crystal & case & theory & remark & result \\
\hline
bare ruthenium(0001) & reaction Hf(NMe2)4 → C8H23HfN4* + H* (by C-H scission; Hf(NMe2)4 = tetrakis(dimethylamido)hafnium) at a full inhibitor layer of trimethoxy(propyl)silane (bound by Si(nPr)(OMe)3 → SiC6H15O3* + ½ H2; 1.9 per nm²), less one molecule per cell,, supercell area 1.57 nm², p_gas = 10 Pa & transition-state theory on rev-vdW-DF2//r2SCAN+rVV10 & not checked against measurements; an unconfirmed saddle; with estimated vibrations & Arrhenius activation energy of the reaction from the adsorbed state (250 °C) 0.24 eV; log10 of the rate constant of the reaction from the adsorbed state in s⁻¹ (250 °C) 10.8; log10 of the reverse rate constant in s⁻¹ (250 °C) 5.6; log10 of the reaction probability per collision (250 °C) 0.0 \\
a-SiO2 (4.1 OH/nm²) & reaction O-H* + CoCp2 → O-Co(C5H5)* + CpH (CoCp2 = bis(cyclopentadienyl)cobalt) at a full inhibitor layer of acetic acid (bound by AcOH + OH* → C2H3O2* + H2O; 3.4 per nm²), less one molecule per cell,, supercell area 1.45 nm², p_gas = 10 Pa & transition-state theory on r2SCAN+rVV10 & not checked against measurements; one patch of a glass that a learned potential made; the slab has a lower form; with estimated vibrations & Arrhenius activation energy of the reaction from the adsorbed state (250 °C) 1.51 eV; log10 of the prefactor of the reaction from the adsorbed state in s⁻¹ (250 °C) 11.2; log10 of the rate constant of the reaction from the adsorbed state in s⁻¹ (250 °C) -3.4; log10 of the reverse rate constant in s⁻¹ (250 °C) 4.6; log10 of the reaction probability per collision (250 °C) -14.8 \\
amorphous Si3N4, surface groups: 4.3 NH2/nm² + 4.3 NH/nm² & reaction N-H* + TiCl4 → N-TiCl3* + HCl at a full inhibitor layer of acetylacetone (enol) (bound by Hacac + NH2* → C5H7O2* + NH3; 3.4 per nm²), less one molecule per cell,, supercell area 1.16 nm², p_gas = 10 Pa & transition-state theory on rev-vdW-DF2//r2SCAN+rVV10 & not checked against measurements; its edge-sharing tetrahedra may be unusually reactive; one patch of a glass that a learned potential made; the slab has a lower form; with estimated vibrations & Arrhenius activation energy of the reaction from the adsorbed state (250 °C) 2.12 eV; log10 of the rate constant of the reaction from the adsorbed state in s⁻¹ (250 °C) -7.3; log10 of the reverse rate constant in s⁻¹ (250 °C) 11.4; log10 of the reaction probability per collision (250 °C) -16.8 \\
bare tungsten(110) & reaction Mo(NtBu)2(NMe2)2 → Mo(NtBu)2(NMe2)* + NMe2* (Mo(NtBu)2(NMe2)2 = bis(tert-butylimido)bis(dimethylamido)molybdenum) at a full inhibitor layer of butanal (bound by butanal → C4H7O* + ½ H2; 4.0 per nm²), less one molecule per cell,, supercell area 1.48 nm², p_gas = 10 Pa & transition-state theory on optB88-vdW//r2SCAN+rVV10 & not checked against measurements; the inhibitors move aside, over an unknown barrier; with estimated vibrations & Arrhenius activation energy of the reaction from the adsorbed state (250 °C) 1.78 eV; log10 of the rate constant of the reaction from the adsorbed state in s⁻¹ (250 °C) -7.9; log10 of the reverse rate constant in s⁻¹ (250 °C) 0.0; log10 of the forward rate per site in s⁻¹, ignoring the reverse reaction (250 °C) -12.3 \\
amorphous HfO2 with 6.7 OH per nm², carrying the product of O-H* + RuO4 → O-RuO3(OH)* & reaction RuO3(OH)* + H2 → (RuO3(OH)·H2)* (with its H-H bond parted), supercell area 1.19 nm², p_gas = 10 Pa & transition-state theory on r2SCAN+rVV10 & not checked against measurements; one patch of a glass that a learned potential made & Arrhenius activation energy of the reaction from the adsorbed state (250 °C) 0.23 eV; log10 of the prefactor of the reaction from the adsorbed state in s⁻¹ (250 °C) 10.8; log10 of the rate constant of the reaction from the adsorbed state in s⁻¹ (250 °C) 8.6; log10 of the reverse rate constant in s⁻¹ (250 °C) -19.4; log10 of the reaction probability per collision (250 °C) -3.8 \\
bare copper(111) & reaction RuCpEt(CO)2 → Ru(C5H5)Et(CO)* + CO* (RuCpEt(CO)2 = dicarbonyl(cyclopentadienyl)(ethyl)ruthenium), supercell area 0.88 nm², p_gas = 10 Pa & transition-state theory on r2SCAN+rVV10 & this method missed its lab check on sticking probabilities & Arrhenius activation energy of the reaction from the adsorbed state (250 °C) 0.11 eV; log10 of the prefactor of the reaction from the adsorbed state in s⁻¹ (250 °C) 11.6; log10 of the rate constant of the reaction from the adsorbed state in s⁻¹ (250 °C) 10.5; log10 of the reverse rate constant in s⁻¹ (250 °C) 8.0; log10 of the forward rate per site in s⁻¹, ignoring the reverse reaction (250 °C) 4.1 \\
amorphous Al2O3 with 7.2 OH per nm² & reaction O-H* + MoO2Cl2 → O-MoO2Cl* + HCl at a full inhibitor layer of acetylacetone (enol) (bound by Hacac + OH* → C5H7O2* + H2O; 3.6 per nm²), less one molecule per cell,, 1.11 nm² cell, gas at 10 Pa & transition-state theory on HSE06-D3(BJ)//r2SCAN+rVV10 & not checked against measurements; from a constrained structure, not a true saddle; one patch of a glass that a learned potential made; the slab has a lower form; the top may be a constrained point on the way into the layer; with estimated vibrations & Arrhenius activation energy of the reaction from the adsorbed state (400 °C) 0.30 eV; log10 of the rate constant of the reaction from the adsorbed state in s⁻¹ (400 °C) 10.1; log10 of the reverse rate constant in s⁻¹ (400 °C) 6.4; log10 of the reaction probability per collision (400 °C) -3.9 \\
clean (100)-oriented TiN surface & reaction OctSH → C8H17S* + H* (by S-H scission, on the surface's metal atoms; OctSH = 1-octanethiol), supercell area 1.78 nm², p_gas = 10 Pa & transition-state theory on optB88-vdW//r2SCAN+rVV10 & r2SCAN+rVV10 missed its lab check on sticking probabilities; a structure isn't fully relaxed; crowded by its periodic images & Arrhenius activation energy of the reaction from the adsorbed state (250 °C) 0.58 eV; log10 of the rate constant of the reaction from the adsorbed state in s⁻¹ (250 °C) 7.6; log10 of the reverse rate constant in s⁻¹ (250 °C) 4.6; log10 of the reaction probability per collision (250 °C) 0.0 \\